1. CaCu2Al3 in P6/mmm: DFT-r2SCAN theoretical VBM–CBM gap 0.00 eV
2. TeSe₂ in C2: HSE06+D3 theoretical VBM–CBM gap 1.59 eV
3. MgHg₂S₃ in Cm: N12 theoretical VBM–CBM gap 0.76 eV
4. Zr₂AlSi₂ in Immm: DFT-HSE06 theoretical VBM–CBM gap 0.00 eV
5. high quartz (SiO₂): DFT-HSE06 theoretical VBM–CBM gap 7.52 eV [measured: SiO2 (amorphous, fused silica): band gap = 8.9 eV]
6. ordered Na₀.₅Li₂.₅TeF in I4/mmm: M06-HF theoretical VBM–CBM gap 8.69 eV
7. ScHfRuCo in F4̄3m: HISS+SOC theoretical VBM–CBM gap 0.00 eV
8. rock-salt BaPo, (110) face, 7.5 Å film: DFT-HSE06 theoretical VBM–CBM gap 1.32 eV
9. IrSi in P2₁/c, (100) face, 12.6 Å film: DFT-HSE06 theoretical VBM–CBM gap 0.00 eV
10. rock-salt NpS, (001) face, 8.1 Å film: DFT (LDA) (remark: doubtful: the cell isn't fully relaxed) theoretical VBM–CBM gap 0.00 eV
11. BiSbSTeSe in Cm: SCAN theoretical VBM–CBM gap 0.46 eV
12. Pd₄AuCu in P4/mmm: r2SCAN+SOC theoretical VBM–CBM gap 0.00 eV
13. ordered Mg₀.₅Zn₀.₅Hf₂ in P4/mmm, (101) face, 12.2 Å film: HSEsol theoretical VBM–CBM gap 0.00 eV
14. LaCrS3 in Pnma, (010) surface, 7.5 Å film: HSEsol theoretical VBM–CBM gap 1.16 eV
15. GeSc₂Te₄ in I4̄m2, (100) face, 5.8 Å film: DFT-HSE06 theoretical VBM–CBM gap 1.29 eV
16. CdZn₂S₂Se in P6₃mc, (101̄0) face, 3.4 Å film: DFT-PBEsol theoretical VBM–CBM gap 2.20 eV